## amorphous In-Zn oxide (In:Zn = 5:1), O atom (bonded to 2 In and 2 Zn; 2.94 Å from the defect) at an O vacancy (charge 0; the missing O was bonded to 3 In; nearest metals In at 1.5 Å, In at 1.9 Å, In at 2.7 Å, In at 2.8 Å and Zn at 2.9 Å)
r2SCAN results
remark: such values missed their lab check; a learned potential made the glass
quadrupole coupling C_Q of ¹⁷O: -1.88 MHz
field-gradient asymmetry η: 0.34

## non-crystalline In–Ga–Zn oxide with [In]:[Ga]:[Zn] = 3:2:1, O atom (bonded to 1 In, 1 Ga and 2 Zn at 1.82 to 2.36 Å), pristine structure from quench run 8
LAK on r2SCAN geometries results
remark: such values missed their lab check; a learned potential made the glass
quadrupole coupling C_Q of ¹⁷O: -2.74 MHz

## amorphous ternary oxide containing gallium and zinc in a mole ratio of 5 to 1, O atom (bonded to 3 Ga at 1.87 to 1.95 Å) (the higher in coupling of 2 such), pristine structure from quench run 4
r2SCAN with semicore states results
remark: such values missed their lab check; a learned potential made the glass
quadrupole coupling C_Q of ¹⁷O: 4.78 MHz

## non-crystalline In–Ga–Zn oxide with [In]:[Ga]:[Zn] = 2:1:2, O atom (bonded to 2 In and 1 Ga; 3.70 Å from the defect) at an O vacancy holding one H (charge +1; as H on metal; the missing O was bonded to 1 Ga and 3 Zn; nearest metals Zn at 2.0 Å, Zn at 2.2 Å, Ga at 2.3 Å, Zn at 2.7 Å and Zn at 3.3 Å)
HSE06 on r2SCAN geometries results
remark: such values missed their lab check; a learned potential made the glass
quadrupole coupling C_Q of ¹⁷O: 5.67 MHz

## amorphous ternary oxide containing gallium and zinc in a mole ratio of 1 to 2, O atom (of a hydroxyl; neighbours Zn at 2.00 Å (which has 4 O), Zn at 2.05 Å (4 O), Zn at 2.34 Å (5 O); H at 0.981 Å; 0.98 Å from the defect) at interstitial H (charge +1; as a hydroxyl; nearest metals Zn at 2.3 Å, Zn at 2.4 Å, Ga at 2.6 Å, Zn at 2.7 Å and Zn at 3.1 Å)
r2SCAN results
remark: such values missed their lab check; a learned potential made the glass; includes a lasting rearrangement of the glass
quadrupole coupling C_Q of ¹⁷O: -4.78 MHz
field-gradient asymmetry η: 0.10

## non-crystalline In–Ga–Zn oxide with [In]:[Ga]:[Zn] = 5:1:6, O atom (bonded to 2 In, 1 Ga and 1 Zn; 2.54 Å from the defect) at an O vacancy holding one H (charge +1; as H on metal; the missing O was bonded to 3 In and 1 Ga; nearest metals Ga at 1.7 Å, In at 2.4 Å, In at 2.4 Å, In at 2.8 Å and Zn at 3.5 Å)
LAK on r2SCAN geometries results
remark: such values missed their lab check; a learned potential made the glass
quadrupole coupling C_Q of ¹⁷O: 2.68 MHz

## amorphous ternary oxide containing indium and gallium in a mole ratio of 1 to 5, O atom (bonded to 3 Ga at 1.86 to 1.88 Å) (the 3rd highest in coupling of 3 such), pristine structure from quench run 4
LAK on r2SCAN geometries results
remark: such values missed their lab check; a learned potential made the glass
quadrupole coupling C_Q of ¹⁷O: 5.04 MHz

## amorphous Ga2O3, O atom (bonded to 3 Ga; 3.05 Å from the defect) at an O vacancy with one H 2.6 Å away (charge -1; as H on metal; the missing O was bonded to 4 Ga; the metals nearest to the vacant site are Ga at 1.5 Å, Ga at 1.8 Å, Ga at 2.3 Å, Ga at 2.3 Å and Ga at 3.3 Å)
HSE06 on r2SCAN geometries results
remark: such values missed their lab check; a learned potential made the glass; metals trap two of the electrons
quadrupole coupling C_Q of ¹⁷O: 5.17 MHz

## amorphous ternary oxide containing gallium and zinc in a mole ratio of 1 to 1, O atom (neighbours Ga at 1.83 Å (which has 4 O), Ga at 1.84 Å (4 O), Zn at 1.97 Å (3 O); 3.55 Å from the defect) at an O vacancy with one H 2.8 Å away (charge -1; as H on metal; the missing O was bonded to 2 Ga and 1 Zn; the metals nearest to the vacant site are Ga at 1.5 Å, Zn at 1.9 Å, Ga at 2.1 Å, Zn at 3.3 Å and Ga at 3.4 Å)
r2SCAN results
remark: such values missed their lab check; a learned potential made the glass; metals trap two of the electrons
quadrupole coupling C_Q of ¹⁷O: 4.89 MHz
field-gradient asymmetry η: 0.64

## amorphous ternary oxide containing indium and gallium in a mole ratio of 2 to 1, O atom (bonded to 2 In and 1 Ga; 3.69 Å from the defect) at interstitial H (charge -1; as a hydroxyl; nearest metals Ga at 2.5 Å, In at 2.7 Å, In at 2.8 Å, In at 3.0 Å and In at 3.1 Å)
LAK on r2SCAN geometries results
remark: such values missed their lab check; a learned potential made the glass; it may ionize in a larger cell; metals trap two of the electrons, and in HSE06 such forms are almost never as stable as charge +1; includes a lasting rearrangement of the glass
quadrupole coupling C_Q of ¹⁷O: 3.90 MHz

## non-crystalline In–Ga–Zn oxide with [In]:[Ga]:[Zn] = 1:4:1, O atom (bonded to 3 Ga; 3.34 Å from the defect) at interstitial H (charge +1; as a hydroxyl; nearest metals Ga at 2.3 Å, Ga at 2.4 Å, Ga at 2.7 Å, Ga at 3.0 Å and Ga at 3.0 Å)
HSE06 on r2SCAN geometries results
remark: such values missed their lab check; a learned potential made the glass
quadrupole coupling C_Q of ¹⁷O: 5.17 MHz

## amorphous ternary oxide containing indium and gallium in a mole ratio of 1 to 2, O atom (bonded to 1 In and 3 Ga at 1.90 to 2.24 Å), pristine structure from quench run 3
r2SCAN with semicore states results
remark: such values missed their lab check; a learned potential made the glass
quadrupole coupling C_Q of ¹⁷O: 1.61 MHz

## amorphous ternary oxide containing gallium and zinc in a mole ratio of 1 to 5, O atom (bonded to 1 Ga and 3 Zn at 1.87 to 2.15 Å), pristine structure from quench run 6
r2SCAN with semicore states results
remark: such values missed their lab check; a learned potential made the glass
quadrupole coupling C_Q of ¹⁷O: 1.92 MHz

## non-crystalline In–Ga–Zn oxide with [In]:[Ga]:[Zn] = 2:3:1, O atom (bonded to 2 Ga and 1 Zn; 2.73 Å from the defect) at an O vacancy (charge 0; the missing O was bonded to 1 In and 2 Ga; nearest metals Ga at 1.7 Å, Ga at 1.8 Å, In at 2.6 Å, In at 3.2 Å and Zn at 3.5 Å)
LAK on r2SCAN geometries results
remark: such values missed their lab check; a learned potential made the glass
quadrupole coupling C_Q of ¹⁷O: 5.14 MHz

## InGaZnO₄ in the amorphous phase, O atom (bonded to 2 In and 1 Zn; 2.93 Å from the defect) at an O vacancy holding one H (charge -1; as H on metal; the missing O was bonded to 3 In and 1 Zn; nearest metals In at 1.7 Å, Zn at 1.7 Å, In at 2.1 Å, In at 2.5 Å and Ga at 3.6 Å)
LAK on r2SCAN geometries results
remark: such values missed their lab check; a learned potential made the glass; it may ionize in a larger cell; metals trap two of the electrons, and in HSE06 such forms are almost never as stable as charge +1
quadrupole coupling C_Q of ¹⁷O: 4.88 MHz

## amorphous In-Ga-Zn oxide (In:Ga:Zn = 2:1:3), O atom (bonded to 2 In, 1 Ga and 1 Zn; 2.95 Å from the defect) at interstitial H (charge +1; as a hydroxyl; nearest metals Zn at 2.3 Å, Ga at 2.5 Å, Ga at 2.6 Å, In at 2.6 Å and In at 2.9 Å)
LAK on r2SCAN geometries results
remark: such values missed their lab check; a learned potential made the glass
quadrupole coupling C_Q of ¹⁷O: 0.97 MHz

## amorphous In-Ga oxide (In:Ga = 1:1), O atom (bonded to 3 Ga at 1.82 to 1.88 Å), defect-free, quenched sample 8
LAK on r2SCAN geometries results
remark: such values missed their lab check; a learned potential made the glass
quadrupole coupling C_Q of ¹⁷O: 5.06 MHz

## amorphous ternary oxide containing indium and zinc in a mole ratio of 2 to 1, O atom (bonded to 2 In and 1 Zn; to 2 In and 2 Zn without the defect; 2.56 Å from the defect) at an O vacancy (charge +2; the missing O was bonded to 2 In and 1 Zn; nearest metals In at 2.1 Å, Zn at 2.4 Å, In at 3.0 Å, Zn at 3.0 Å and In at 3.2 Å)
HSE06 on r2SCAN geometries results
remark: such values missed their lab check; a learned potential made the glass; includes a lasting rearrangement of the glass
quadrupole coupling C_Q of ¹⁷O: 5.79 MHz

## non-crystalline In–Ga–Zn oxide with [In]:[Ga]:[Zn] = 1:1:2, O atom (bonded to 1 In and 3 Zn; 2.78 Å from the defect) at an O vacancy (charge 0; the missing O was bonded to 1 Ga and 2 Zn; nearest metals Zn at 1.6 Å, Ga at 1.6 Å, Zn at 2.1 Å, Zn at 3.3 Å and Ga at 3.3 Å)
LAK on r2SCAN geometries results
remark: such values missed their lab check; a learned potential made the glass; includes a lasting rearrangement of the glass
quadrupole coupling C_Q of ¹⁷O: -3.39 MHz

## amorphous ternary oxide containing indium and zinc in a mole ratio of 1 to 2, O atom (bonded to 1 In and 2 Zn; 3.99 Å from the defect) at an O vacancy holding one H (charge +1; as H on metal; the missing O was bonded to 1 In and 3 Zn; nearest metals Zn at 1.7 Å, Zn at 2.0 Å, Zn at 2.3 Å, In at 2.8 Å and In at 3.1 Å)
HSE06 on r2SCAN geometries results
remark: such values missed their lab check; a learned potential made the glass; includes a lasting rearrangement of the glass
quadrupole coupling C_Q of ¹⁷O: 4.56 MHz

## amorphous ternary oxide containing gallium and zinc in a mole ratio of 2 to 1, O atom (bonded to 2 Ga and 1 Zn; 2.66 Å from the defect) at interstitial H (charge -1; as a hydroxyl; nearest metals Ga at 2.4 Å, Ga at 2.6 Å, Ga at 2.8 Å, Ga at 2.9 Å and Ga at 3.1 Å)
HSE06 on r2SCAN geometries results
remark: such values missed their lab check; a learned potential made the glass; metals trap two of the electrons
quadrupole coupling C_Q of ¹⁷O: 5.68 MHz

## non-crystalline In–Ga–Zn oxide with [In]:[Ga]:[Zn] = 1:2:1, O atom (bonded to 1 In and 2 Ga; to 3 Ga without the defect; 3.32 Å from the defect) at an O vacancy (charge 0; the missing O was bonded to 1 In and 2 Ga; nearest metals Ga at 1.4 Å, Ga at 1.5 Å, In at 3.3 Å, In at 3.4 Å and Ga at 3.5 Å)
r2SCAN results
remark: such values missed their lab check; a learned potential made the glass; includes a lasting rearrangement of the glass
quadrupole coupling C_Q of ¹⁷O: 3.32 MHz
field-gradient asymmetry η: 0.53

## amorphous In-Ga-Zn oxide (In:Ga:Zn = 10:1:1), O atom (bonded to 3 In and 1 Zn; 2.92 Å from the defect) at an O vacancy holding one H (charge -1; as H on metal; the missing O was bonded to 3 In and 1 Zn; nearest metals In at 2.1 Å, In at 2.1 Å, Zn at 2.2 Å, In at 2.6 Å and Zn at 3.7 Å)
HSE06 on r2SCAN geometries results
remark: such values missed their lab check; a learned potential made the glass; it may ionize in a larger cell; metals trap two of the electrons, and in HSE06 such forms are almost never as stable as charge +1
quadrupole coupling C_Q of ¹⁷O: 2.78 MHz

## non-crystalline In–Ga–Zn oxide with [In]:[Ga]:[Zn] = 2:1:1, O atom (bonded to 2 Ga and 2 Zn; to 1 In and 2 Ga without the defect; 2.35 Å from the defect) at interstitial H (charge -1; as H on metal; nearest metals In at 1.8 Å, Ga at 1.9 Å, Ga at 2.7 Å, Ga at 3.2 Å and In at 3.2 Å)
HSE06 on r2SCAN geometries results
remark: such values missed their lab check; a learned potential made the glass; the structure isn't a minimum in HSE06; usually not the lowest form at this charge; includes a lasting rearrangement of the glass
quadrupole coupling C_Q of ¹⁷O: -2.19 MHz

## amorphous ternary oxide containing indium and gallium in a mole ratio of 3 to 1, O atom (bonded to 3 In and 1 Ga; 3.16 Å from the defect) at interstitial H (charge +1; as a hydroxyl; nearest metals Ga at 2.5 Å, In at 2.5 Å, Ga at 2.7 Å, In at 2.7 Å and Ga at 3.0 Å)
HSE06 on r2SCAN geometries results
remark: such values missed their lab check; a learned potential made the glass; includes a lasting rearrangement of the glass
quadrupole coupling C_Q of ¹⁷O: -1.86 MHz